Calculated properties

## pair of neutral Ge and Sn atoms in vacuum, state: lowest found, energy reference: free atoms
scalar-relativistic ωB97M-V results
remark: not checked against measurements
energy relative to the separated atoms at R = 0.7 Å: 765.8 eV
energy relative to the separated atoms at R = 0.8 Å: 470.3 eV
energy relative to the separated atoms at R = 0.9 Å: 287.0 eV
energy relative to the separated atoms at R = 1 Å: 175.3 eV
energy relative to the separated atoms at R = 1.1 Å: 108.6 eV
energy relative to the separated atoms at R = 1.2 Å: 68.49 eV

## GeS2 glass, one Ar atom, solute at rest in its lowest-energy site in one amorphous cell, centred 3.35 Å from the nearest atom of the solute-free host, minimum solute–host separation r(Ar–S) = 3.40 Å
r2SCAN+rVV10 results
remark: a learned potential made the glass
Bader effective charge of argon: -0.02 e
Δr_max of the host atoms: 0.10 angstrom
strain energy E_strain of the host glass: 0.01 eV

## Cl⁻ + ZrHCl2⁺ ion-pair channel of gas-phase ZrHCl3 under electron impact
B2GP-PLYP-D3(BJ)//ωB97X-D3(BJ) results
remark: not checked against measurements
thermochemical reaction threshold ΔE(0 K): 9.25 eV

## amorphous SiO2 (4.1 OH per nm²) with Mo(NMe2)4 chemisorbed at a surface O-H site as O-Mo(NMe2)3* after loss of one dimethylamine molecule, reaction Mo(NMe2)3* + H2 → MoH(NMe2)2* + HNMe2, cell footprint 1.45 nm²
ωB97M-V//r2SCAN+rVV10 results
remark: not checked against measurements; a structure isn't fully relaxed; one patch of a glass that a learned potential made; the slab has a lower form
ΔE‡ relative to the separated reactants: 0.92 eV
overall energy change of reaction from isolated reactants to isolated products: 0.74 eV
energy cost of desorbing the volatile by-product: 0.80 eV

## SiO2 on 4H-SiC(11-20), C atom (bonded to 4 Si at 1.86 to 1.88 Å; 3.1 Å from the defect's centre; 5.3 Å into the 4H-SiC from the interface) at a C vacancy (charge 0; 3.8 Å into the 4H-SiC from the interface) in a stack
r2SCAN ΔSCF on HSE06 geometries results
remark: atoms' shifts narrowly missed their lab check; one small model of the interface
C 1s BE shift (reference: mean peak position inside defect-free 4H-SiC): -0.13 eV

## 5-layer stack of MoS2 in AbA CaC BcB CaC AbA stacking, registry given bottom first, anions in caps
r2SCAN+rVV10 results
remark: not checked against measurements
conduction band minimum at K relative to the top vacuum level: -4.499 eV
projected weight of the lowest-energy conduction band state on layer 1 from the bottom: 0.00 %
projected weight of the lowest-energy conduction band state on layer 2 from the bottom: 0.00 %
projected weight of the lowest-energy conduction band state on layer 3 from the bottom: 100 %
projected weight of the lowest-energy conduction band state on layer 4 from the bottom: 0.00 %
projected weight of the lowest-energy conduction band state on layer 5 from the bottom: 0.00 %

## initially bare Ir(111), after adsorbing 11.8 F per nm², reaction F(g) → F(surface), 0.76 nm² cell
RPBE//r2SCAN+rVV10 results
remark: r2SCAN+rVV10 missed its lab check
ΔEr averaged over coverage from 0 to this value: -3.03 eV

## zinc blende GaP, substitutional Ge on the P site (Ge_P), charge state -1, free-carrier scattering neglected, defect concentration 1 × 10²⁰ cm⁻³
HSE06 (partly with r2SCAN force constants) + T-matrix and Boltzmann transport results
remark: the same calculation in r2SCAN missed its lab check on dopants that give free carriers; the defect's scattering is probably a little low
mode-averaged phonon-defect scattering rate at 0.5 THz with only the interatomic force constants (IFCs) perturbed: 0.00096 ns⁻¹
mode-averaged phonon-defect scattering rate at 1 THz with only the interatomic force constants (IFCs) perturbed: 0.017 ns⁻¹
mode-averaged phonon-defect scattering rate at 1.5 THz with only the interatomic force constants (IFCs) perturbed: 0.12 ns⁻¹
mode-averaged phonon-defect scattering rate at 2 THz with only the interatomic force constants (IFCs) perturbed: 0.66 ns⁻¹
mode-averaged phonon-defect scattering rate at 3 THz with only the interatomic force constants (IFCs) perturbed: 20 ns⁻¹

## aqueous cleavage of the Si-Si bond of SiH-Si at a corner of a ten-atom cage cut from silicon and capped with H, as on a (111) face (a cluster model of silicon) by HF, associative attack at 1 molar etchant, with 3 more water molecules included explicitly
B3LYP-D4/C-PCM results
remark: this method missed its lab check
ΔG(lower → upper point) at T = 25 °C using the barrier-determining pair from ωB97M-V: 148.3 kJ mol⁻¹

## freestanding (111)-oriented Hf0.5Zr0.5O2 thin film 2 cation layers thick, cut from the ferroelectric orthorhombic Pca2_1 phase, polar c axis, alternating Hf/Zr planes, 4 × (O → 2 F) per 45 Å² surface cell on each side
one-shot HSE06 on r2SCAN+rVV10 orbitals and geometries results
remark: not checked against measurements; it may have no barrier to the lower form; only metastable
Δ(E_vac − E_VBM) relative to the bare film (bulk VBM, mean of the two faces): 2.71 eV

## a-InGaZnO4 (low density, 5.53 g/cc), Ga atom (bonded to 4 O; 3.80 Å from the defect) at interstitial H (charge -1; as H on metal; nearest metals Zn at 1.7 Å, Zn at 1.7 Å, Ga at 3.3 Å, Zn at 3.5 Å and In at 3.7 Å)
LAK on r2SCAN geometries results
remark: such values missed their lab check; a learned potential made the glass; usually not the lowest form at this charge
⁷¹Ga C_Q: -11.1 MHz

## otherwise H-covered Si(001) with a (2×1) reconstruction, reaction SiCl4(g) → SiCl3* + Cl* (dissociative adsorption) at neighbouring atoms of two dimers in one row (bare Ge and bare Ge), cell cross-section 2.36 nm² parallel to the surface
transition-state theory on rev-vdW-DF2//r2SCAN+rVV10 results
remark: r2SCAN+rVV10 missed its lab check on barriers; a barrierless path may exist
log10 r (r in s⁻¹ per free site), from the gas phase at 1 Torr and 400 °C: 2.2
log10 r (r in s⁻¹ per free site), from the gas phase at 1 Torr and 600 °C: 2.2
log10 r (r in s⁻¹ per free site), from the gas phase at 1 Torr and 800 °C: 2.2
log10 r (r in s⁻¹ per free site), from the gas phase at 1 Torr and 1000 °C: 2.2
log10(k/s⁻¹) from the adsorbed state at 400 °C: 10.5
log10(k/s⁻¹) from the adsorbed state at 600 °C: 10.9

## adsorbed CH3CHO on Co/Si-terminated CoSi2(110)
detailed balance with unit sticking on RPBE//rev-vdW-DF2 results
remark: the same calculation in rev-vdW-DF2 missed its lab check on binding energies
log10 k_des(200 °C) in s⁻¹: 9.0
log10 k_des(300 °C) in s⁻¹: 10.5
log10 k_des(400 °C) in s⁻¹: 11.5

## the gas-phase reaction [Ba(OH)2]2 → 2 Ba(OH)2
a collision-limit estimate on r2SCAN-D4//PBE0-D3(BJ) results
remark: not checked against measurements
log10 of the upper limit to the high-pressure-limit rate constant (s⁻¹) at 200 °C: -5.0
log10 of the upper limit to the high-pressure-limit rate constant (s⁻¹) at 300 °C: -1.1
log10 of the upper limit to the high-pressure-limit rate constant (s⁻¹) at 400 °C: 1.6

## amorphous indium gallium zinc oxide with an atomic ratio of In:Ga:Zn = 2:1:2, In atom (bonded to 5 O at 2.09 to 2.31 Å), quenched sample no. 4, free of defects
DFT (r2SCAN) results
remark: such values missed their lab check, which had only other elements; a learned potential made the glass
¹¹⁵In nuclear quadrupole coupling constant (C_Q): 168 MHz
electric-field-gradient (EFG) asymmetry η: 0.46

## hexagonal Al1 Lu1 Pd1 (P-62m)
PBEsol + Boltzmann transport results
remark: the same calculation in r2SCAN missed its lab check; the lattice has imaginary phonons at 295 K in one or more functionals
phonon-limited electrical resistivity along a at 373 K: 49.7 μΩ cm
ρph along the c axis at 373 K: 21.7 μΩ cm
direction-averaged phonon-limited resistivity at 373 K: 34.7 μΩ cm